First-principles data

## trigonal ReTa<sub>2</sub>S<sub>2</sub>Se<sub>4</sub> in P3m1, no. 156
DFT-LDA results
remark: doubtful: it includes the strain energy of another functional's geometry
heat of formation: -0.68 eV atom⁻¹

## TiIr<sub>2</sub> in No. 141
GGA-PBEsol results
heat of formation: -0.80 eV atom⁻¹

## TiTaGe in No. 129
r2SCAN meta-GGA results
heat of formation: -0.49 eV atom⁻¹

## VCr5 in Cmmm
WC results
remark: doubtful: it includes the strain energy of another functional's geometry
heat of formation: -0.03 eV atom⁻¹

## Sr<sub>2</sub>HfSe<sub>4</sub> in No. 139
GGA-PBEsol results
heat of formation: -1.61 eV atom⁻¹

## YCuAl<sub>4</sub>Ge<sub>2</sub> in No. 166
AM05 results
remark: doubtful: it includes the strain energy of another functional's geometry
heat of formation: -0.33 eV atom⁻¹

## Hf<sub>2</sub>TiO in No. 9
MACE-MPA-0 (machine-learned potential) results
heat of formation: -1.42 eV atom⁻¹

## NbZnGa in P63/mmc
r2SCAN meta-GGA results
heat of formation: -0.17 eV atom⁻¹

## LiSrHfNbO6 in F-43m
r2SCAN meta-GGA results
heat of formation: -3.20 eV atom⁻¹

## Zr<sub>4</sub>TaC<sub>5</sub> in No. 87
r²SCAN+SOC results
heat of formation: -1.03 eV atom⁻¹

## Pd8InSn2 in C2/m
GGA-PBEsol results
heat of formation: -0.48 eV atom⁻¹

## MgMnRu<sub>4</sub>Ga<sub>2</sub> in No. 71
GGA-PBEsol results
heat of formation: -0.15 eV atom⁻¹

## Ti<sub>2</sub>CoAl<sub>4</sub> in No. 8
HSE06 hybrid DFT results
heat of formation: -0.23 eV atom⁻¹

## Al<sub>2</sub>CuAgO<sub>4</sub> in No. 187
HSE06 hybrid DFT results
heat of formation: -2.15 eV atom⁻¹

## Pb2HgSn3S6 in C2/m
r²SCAN-L results
remark: doubtful: it includes the strain energy of another functional's geometry
heat of formation: -0.46 eV atom⁻¹

## LaY<sub>2</sub>Al<sub>3</sub>O<sub>9</sub> in No. 8
HSE06 hybrid DFT results
heat of formation: -3.26 eV atom⁻¹

## Co<sub>4</sub>NiCu<sub>5</sub> in No. 156
r2SCAN meta-GGA results
heat of formation: 0.07 eV atom⁻¹

## Mn<sub>2</sub>Ag<sub>5</sub>Ga in No. 10
r2SCAN meta-GGA results
heat of formation: 0.03 eV atom⁻¹

## Ti<sub>2</sub>VMoSe<sub>8</sub> in No. 8
r²SCAN+rVV10 results
heat of formation: -0.94 eV atom⁻¹

## Sr<sub>2</sub>LiAgIn<sub>4</sub>Si<sub>2</sub> in No. 38
GGA-PBEsol results
heat of formation: -0.34 eV atom⁻¹

## YTaS<sub>4</sub> in No. 10
rVV10 results
heat of formation: -1.49 eV atom⁻¹

## Mg<sub>3</sub>ZnN<sub>2</sub>O in No. 123
HSE06 hybrid DFT results
heat of formation: -1.10 eV atom⁻¹

## Ti<sub>3</sub>SSe<sub>3</sub>Te<sub>2</sub> in No. 156
rev-vdW-DF2 results
heat of formation: -1.06 eV atom⁻¹

## RbCuCoTe<sub>2</sub> in No. 119
r2SCAN meta-GGA results
heat of formation: -0.45 eV atom⁻¹

## Pb<sub>3</sub>Nb<sub>2</sub>ZrO<sub>9</sub> in No. 164
r²SCAN+rVV10 results
heat of formation: -2.38 eV atom⁻¹

## Sn<sub>2</sub>Ge<sub>3</sub>Si<sub>3</sub> in No. 38
revTPSS results
heat of formation: 0.11 eV atom⁻¹

## BaIrGa<sub>2</sub> in No. 63
LAK results
remark: doubtful: it includes the strain energy of another functional's geometry
heat of formation: -0.61 eV atom⁻¹

## BaCaTe2 in P4/mmm
DFT-LDA results
heat of formation: -1.65 eV atom⁻¹

## YTi4Mn5 in P4/mmm
GGA-PBEsol results
heat of formation: -0.10 eV atom⁻¹

## NaCdVO<sub>4</sub> in No. 63
PBE+U results
heat of formation: -2.13 eV atom⁻¹

## InGaTa<sub>2</sub>O<sub>8</sub> in No. 8
N12 results
remark: doubtful: it includes the strain energy of another functional's geometry
heat of formation: -2.37 eV atom⁻¹

## Ga5AlN2As4 in Cm
SCAN results
remark: doubtful: it includes the strain energy of another functional's geometry
heat of formation: -0.27 eV atom⁻¹